Within SCAN+rVV10, CaGeO3 perovskite [Pnma] is found to have a calculated band gap of 2.8 eV.

tetragonal Mo-Co-Ga compound MoCoGa [I4mm] was studied in optPBE-vdW, where its density of states within about 0.4 eV of the Fermi level equals 0.695 states/eV per atom, its spin polarisation near the Fermi level equals 5.34 % and its largest spin moment on one atom equals 0.223 μB.